In3BP3As (R3m) was studied in SevenNet-0 (machine-learned potential), where its C44 equals 15.71 GPa, its Poisson's ratio ν_H in the Hill approximation equals 0.363, its estimated Vickers hardness (empirical correlation) equals 2.619 GPa, its v_L (polycrystal) equals 4.148 km s⁻¹, its polycrystalline transverse sound velocity equals 1.925 km s⁻¹ and its θ_D from elastic constants equals 226.3 K. Within mBEEF, Mo7Ag (P4/mmm) (remark: doubtful: it includes the strain energy of another functional's geometry) is found to have a formation energy per atom of 0.27 eV atom⁻¹.